With r2SCAN molecular dynamics, we obtain for a lattice N atom given an initial recoil energy in N4Si3 (β-Si3N4 structure, on a threefold axis, bonded to 3 Si, 182-atom cell at 0 K, kicked about 3° off [-1010], 50° from pointing at a bonded neighbour, on a line that passes 1.3 Å from the Si atom 1.1 Å ahead) (remark: not checked against measurements; the damage lies in a narrow window, as a stronger kick left none; from the kinematics of one head-on collision with a free atom) a minimum hydrogen ion kinetic energy to reach the recoil threshold for any stable defect of 54.7 eV, a minimum helium ion kinetic energy to reach the recoil threshold for any stable defect of 19.8 eV, a minimum boron ion kinetic energy to reach the recoil threshold for any stable defect of 13.9 eV, a minimum fluorine ion kinetic energy to reach the recoil threshold for any stable defect of 14.0 eV, a minimum argon ion kinetic energy to reach the recoil threshold for any stable defect of 17.8 eV and a minimum arsenic ion kinetic energy to reach the recoil threshold for any stable defect of 25.8 eV.